DFT results

an O vacancy with added 2 H near the interface of amorphous SiO2 on amorphous InGaZnO4, 2.2 Å into the amorphous InGaZnO4 from interface 2
functional: r2SCAN
remark: one site in one model; one charge is only metastable; the passivant doesn't stay bonded at the defect; a nearby site is lower; a lower state of another sort isn't counted; includes a wider rearrangement of the stack; an unsure charge correction; the same calculation in HSE06 missed its lab check
transition level above valence band of amorphous InGaZnO4 (+4/+3): 2.80 eV

rutile SnO2(110) fluorinated to a coverage of 9.3 F atoms/nm², ligand transfer F* + HCl → Cl* + HF, which hands Cl to a top Sn atom (originally bonded to 5 O and 1 F), 1.29 nm² cell
functional: RPBE//r2SCAN+rVV10
remark: r2SCAN+rVV10 missed its lab check on barriers; sensitive to the slab's thickness
activation barrier (from the adsorbed state): 1.11 eV
transition-state energy (relative to the separated reactants): 1.14 eV
reverse barrier (from the adsorbed products): 1.19 eV
overall barrier (largest rise from any state to a later one, desorption included): 1.14 eV

Ta2N (tantalum heminitride) in P-31m, diffusion of interstitial Rh
functional: RPBE on r2SCAN geometries
remark: not checked against measurements; a lower, disordered structure isn't counted
migration barrier (within the (001) plane): 1.25 eV
migration barrier (in all three dimensions): 2.23 eV
solution energy at the highest saddle (against bulk Rh): 6.66 eV

ordered Mg0.5Zn0.5Se in P-4m2, Te_Se center, an ordered alloy
functional: r2SCAN+rVV10 with HSE06 band edges + a polaron self-interaction correction
remark: not converged with the cell's size; may be too deep; the host's gap may be too narrow
transition level above valence band (+1/0): 0.19 eV
transition level below conduction band (+1/0): 2.75 eV

V adatom on freestanding 1H-MoS2 (monolayer) with one Mo atom substituted by Re
functional: rev-vdW-DF2 on r2SCAN+rVV10 geometries
remark: the same calculation in r2SCAN+rVV10 missed its lab check; a lower state that displaces an atom of the sheet isn't counted
binding energy (at its deepest site, against the free atom, positive if bound): 3.90 eV
energy relative to an adatom on the pristine sheet (at its deepest site): -1.24 eV

beta-gallia in C2/m, Ca_Ga-Cl_O, charge +2, spin 1, on the Ga site with 4 O at a mean 1.84 Å and the O site with 3 Ga at a mean 1.91 Å, about C1 symmetry, nucleus: Ga with 6 O at 1.88 to 2.07 Å, 3.89 Å from the atom with the most spin
functional: HSE06
remark: the isotropic part lacks core polarization
principal ⁶⁹Ga hyperfine value (smallest in size): -48.8 MHz
principal ⁶⁹Ga hyperfine value (middle in size): -49.8 MHz
principal ⁶⁹Ga hyperfine value (largest in size): -52.5 MHz

4H-carborundum in P6_3mc, Cl_C-Ga_Si, in its lowest form at each charge
functional: HSE06
remark: not checked against measurements
relaxation volume (charge +2, Fermi level at the valence band top): 13.4 Å³
relaxation volume (charge +2, Fermi level at the conduction band bottom): 14.2 Å³
slope of the formation energy with tensile biaxial strain in the (001) plane (charge +2, Fermi level at the valence band top): -420 meV/%
slope of the formation energy with tensile strain under uniaxial stress along [100] (charge +2, Fermi level at the valence band top, minimum over orientations): -185 meV/%
slope of the formation energy with tensile strain under uniaxial stress along [100] (charge +2, Fermi level at the valence band top, maximum over orientations): -157 meV/%

a-In-Zn-O (cation ratio In:Zn = 5:1), O atom (bonded to 4 In; 3.35 Å from the defect) at an O vacancy (charge +2; the missing O was bonded to 3 In; nearest metals In at 2.5 Å, In at 2.6 Å, In at 2.6 Å, In at 3.4 Å and In at 3.4 Å)
functional: r2SCAN
remark: not checked against measurements; a learned potential made the glass; without the cell's charged background, about 0.2 eV higher per unit of positive charge; with the core hole its sign may differ
initial-state O 1s binding-energy shift (relative to its element's mean in the defect-free film): 0.26 eV
initial-state O 1s binding-energy shift (relative to the same atom without the defect): 0.31 eV

the aqueous cleavage of the Si-H bond of Si-H on the dimer of a nine-atom cage cut from Si(100) and capped with H (a cluster model of silicon) by HF with H3O⁺, 3 further explicit waters, etchant at 1 mol/L, its parts already together, direct path with no adduct
functional: LC-ωPBE-D3(BJ)/SMD//B3LYP-D4
remark: this method missed its lab check
Gibbs energy barrier at 25 °C (largest rise from the reactants or any minimum reached first): 145.4 kJ/mol
log10 of the Eyring rate per bond in s⁻¹ (25 °C, 1 mol/L of preassociated etchant): -12.7

HfSSe/SnS2 heterobilayer (HfSSe on top, ordered S-Hf-Se from the bottom) at the midpoint between the AbC AbC and AbC BcA stackings, sites lettered from the bottom, anions in capitals, strained to a common lattice
functional: LDA
remark: not checked against measurements
energy relative to AbC AbC stacking: 26.00 meV per unit cell
interlayer spacing between the facing atomic planes: 2.970 Å
electrostatic potential step (vacuum above minus below): 1.6 mV

sapphire (aluminium oxide), C_O-H_i, net spin 1 μB at charge -2 and 0 μB at charge -3
functional: r2SCAN
remark: one charge is never the lowest (negative U); the pair isn't bound at some charges
mass-weighted displacement ΔQ between the charge states (-2/-3): 2.66 amu^½ Å
largest displacement of an atom between the charge states (-2/-3): 0.30 Å

Mo(CH2CHCHCH2)3* → Mo(CH2CHCHCH2)2(CH2CHCHCH)* + H* on Mo(110) precovered with 1.7 CH2CHCHCH2/nm², 1.75 nm² cell
functional: harmonic transition-state theory on r2SCAN+rVV10//rev-vdW-DF2
remark: the same calculation in rev-vdW-DF2 missed its lab check on clean surfaces' barriers; may be too fast, as any rise to the separated fragments isn't counted
log10 of the forward rate constant in s⁻¹ (200 °C): 12.2
log10 of the forward rate constant in s⁻¹ (300 °C): 12.4
log10 of the forward rate constant in s⁻¹ (400 °C): 12.5

ZrB2 (zirconium boride) in P6/mmm, solute Re atoms, rich limits set by the pure elements or spontaneous vacancies, ignoring other compounds
functional: r2SCAN
remark: this method missed its lab check; may not be converged with the cell's size; this route is in doubt
equilibrium activation energy of diffusion by Zr vacancies, from its most stable site (Zr-rich): 10.10 eV
equilibrium activation energy of diffusion by Zr vacancies, from its most stable site (B-rich): 6.90 eV

intermetallic ScAl in Pm-3m, solute Mo atoms, rich limits set by the pure elements or spontaneous vacancies, ignoring other compounds
functional: optB86b-vdW on r2SCAN geometries
remark: the same calculation in r2SCAN missed its lab check; this route is in doubt
equilibrium activation energy of diffusion by Sc vacancies, from its most stable site (Sc-rich): 5.03 eV
equilibrium activation energy of diffusion by Al vacancies, from its most stable site (Sc-rich): 3.40 eV
equilibrium activation energy of diffusion by Sc vacancies, from its most stable site (Al-rich): 2.17 eV
equilibrium activation energy of diffusion by Al vacancies, from its most stable site (Al-rich): 4.35 eV

decomposition of surface-bound SiH3Cl to surface-bound SiH2Cl and H on Si-terminated MnP-type RhSi(011) (b < a < c) bearing a F precoverage of 15.2 per nm², 1.58 nm² cell
functional: optB88-vdW//rev-vdW-DF2
remark: the same calculation in rev-vdW-DF2 missed its lab check on clean surfaces' barriers; the surface itself rearranges; the layer rearranges into a lower form than its reference; an adsorbed state may be short-lived; the layer has a lower arrangement that the search missed; counts from the reactant's rearranged layer; the top may be too high, as its layer is in a higher form than the reactant's; may include a further rebuilding of the surface; the layer is metastable; a lower path, on which other bonds change too, may exist; only an estimate, as no saddle converged; a reactant or product has no intact minimum
activation barrier from the adsorbed reactant: 2.11 eV

single La impurity atom in glassy SiO2 with 1 OH group to 6 Si, charge +1, mean over cells
functional: HSE06 on r2SCAN geometries
remark: not checked against measurements; the glass is a bond-switching model; a saddle is unconfirmed; a lower path may be missing
barrier to migrate 10 Å from its lowest site: 4.58 eV

product complex of the gas-phase ligand exchange YCl3 + Al(N(CH3)2)3 → Y(N(CH3)2)Cl2 + Al(N(CH3)2)2Cl, singlet
functional: ωB97X-D3(BJ)
Al-Cl distance (bond that the reaction forms): 2.13 Å
Al-Cl Mayer bond order (bond that the reaction forms): 1.17

Co35Mo65 (amorphous), melt-quenched, begun with parallel moments, atoms at rest, two spin channels in parallel
functional: r2SCAN + Kubo-Greenwood on PBEsol geometries
remark: the same calculation in PBEsol missed its lab check on glasses; spin mixing could raise it; this functional tends to overestimate metals' moments; a learned potential made the glass
residual resistivity: 111 μΩ cm

Mo interstitial in a-MgSiO3, Fermi level at mid-gap
functional: DD-PBE0 on r2SCAN geometries
remark: not checked against measurements; a learned potential made the glass; a higher charge may be more stable
most stable charge state: 3 e

aqueous hydrolysis of the Si–O bond in the Zr silicate model cluster Si(OH)3-OZr(OH)3 with the assistance of H3PO4, 3 further explicit waters, etchant at 1 mol/L, associative path
functional: LC-ωPBE-D3(BJ)/SMD//B3LYP-D4
remark: this method missed its lab check; the metal has fewer neighbors than in many solids, so may react far more easily than its film; the metal may hold too few waters; forms with a further bridge, which can be much lower, were left out
log10 of the Eyring rate per bond in s⁻¹ (25 °C, 1 mol/L of etchant): -1.4

alpha-quartz SiO2(0001) carrying 9.7 geminal silanols per square nanometre, band of the Si-O stretch of OH bonded to Si (3 modes per cell) at the reacting site before the step O-H* + SiMe3(NMe2) → O-SiMe3* + HNMe2, 1.4 nm² cell
functional: PBEsol
mean length of the stretching bonds: 1.635 Å

ordered Mg0.25Zn0.75Se in P-43m, Te_Se center, an ordered alloy
functional: DD-RSH-CAM
remark: a charge may not be stable; a further charge may be stable
highest stable charge: 2 e
lowest stable charge: 0.00 e

ordered Hf0.5Zr0.5O2 in Pc, Mn_Hf center, polar orthorhombic phase, Hf and Zr in alternate (001) planes, charge 0, spin 3/2, about C1 symmetry, nucleus: Hf with 7 O at 2.02 to 2.37 Å, 3.43 Å from the atom with the most spin
functional: HSE06
remark: hardly checked against measurements for such a metal; the isotropic part lacks core polarization
principal ¹⁷⁷Hf hyperfine value (smallest in size): 1.71 MHz
principal ¹⁷⁷Hf hyperfine value (middle in size): 1.89 MHz
principal ¹⁷⁷Hf hyperfine value (largest in size): 2.49 MHz

reaction Al(CH3CH(CH2)CH3)(CH3O)* → Al(CH3CH(CH2)CH3)* + CH3O* on Al-terminated D023-ZrAl3(110)
functional: RPBE//rev-vdW-DF2
remark: this method puts whole depositions too far uphill
reaction energy (each species adsorbed separately): 0.14 eV

AlF3 (aluminum trifluoride), F recoil, α-AlF3 structure, bonded to 2 Al, 176-atom cell at 0 K, kicked about 3° off [10-10], 49° from pointing at a bonded neighbour, on a line that passes 0.3 Å from the F atom 5.0 Å ahead, one trajectory after a recoil of 29.7 eV
functional: r2SCAN molecular dynamics
distance of the struck atom from its site (at 3.24 fs): 0.56 Å
distance of the struck atom from its site (at 4.55 fs): 0.77 Å
distance of the struck atom from its site (at 6.56 fs): 1.08 Å
distance of the struck atom from its site (at 9.47 fs): 1.45 Å
distance of the struck atom from its site (at 14.13 fs): 1.82 Å
distance of the struck atom from its site (at 20.36 fs): 2.16 Å

(110)-oriented 180° domain boundary in polar orthorhombic ZrO2, space group Pca2_1, a twin that exchanges a and b, by the operation (b,a,-c)
functional: HSE06 on r2SCAN+rVV10 geometries
remark: not checked against measurements
wall energy: 459.8 mJ/m²
barrier for the whole wall to move one step (with oxygen staying in its cation tetrahedron): 46.0 mJ/m²

a-In–Ga–Zn–O with cation ratio In:Ga:Zn = 1:4:1, O atom (bonded to 2 In, 1 Ga and 1 Zn at 1.94 to 2.17 Å), defect-free, quenched sample 4
functional: LAK on r2SCAN geometries
remark: such values missed their lab check; a learned potential made the glass
quadrupole coupling C_Q of ¹⁷O: -2.91 MHz

NbSi2 in P6222, free-standing 1.08 nm diameter [2-1-10] nanowire, 30 atoms per repeat, as Nb10Si20
functional: PBEsol on rescaled r2SCAN geometries
remark: partly reconstructed from the ideal cut; functionals differ widely on its moments; its moments gain little, and may vanish with more k-points
density of states at the Fermi level: 0.490 states/(eV atom)

MnP-type NiSi (101) twin boundary with Co in place of Ni, 1.98 solute atoms per nm²
functional: r2SCAN
remark: a lower structure may exist; the solute's site lies off the boundary plane
shortest Co-Si distance: 2.22 Å
shortest Co-Ni distance: 2.61 Å
Bader charge of the Co solute: -0.70 e
expansion normal to the boundary, relative to the clean one: 0.00 Å

titanium-doped Hf0.5Zr0.5O2 in the polar Pca2_1 phase, Ti on 12.5% of cation sites, (111) film at 0% biaxial strain, one quasi-random Hf14Zr14Ti4O64 cell, uniform polarization reversal with oxygen crossing the cation planes, through Pbcm
functional: r2SCAN
remark: not checked against measurements
switching barrier: 135.7 meV per formula unit
energy of the reversed state relative to the start, with the dopants left in place: 1.5 meV per formula unit
spontaneous polarization (half the charge switched along c): 73.8 μC/cm²

O-decorated N vacancy near the interface of Al0.25Ga0.75N grown pseudomorphically on GaN(0001), 1.0 Å into the Al0.25Ga0.75N from interface 1, the Ga face, (0001), of GaN against Al0.25Ga0.75N
functional: r2SCAN
remark: one site in one model; not checked against measurements
passivation reaction energy (negative if exothermic) exchanging atoms with O2 molecules (Fermi level at mid-gap of GaN): -5.36 eV
passivation reaction energy (negative if exothermic) from H2O, releasing H2 (Fermi level at mid-gap of GaN): -2.88 eV

m-hafnium dioxide, V_O-H_i, on the O site with 3 Hf neighbours at a mean 2.08 Å, net spin 0 μB at charge +3 and 1 μB at charge +2
functional: r2SCAN
remark: one charge is never the lowest (negative U); the pair isn't bound at some charges; this method missed its lab check
transition level above valence band (+3/+2): 2.74 eV
transition level below conduction band (+3/+2): 1.85 eV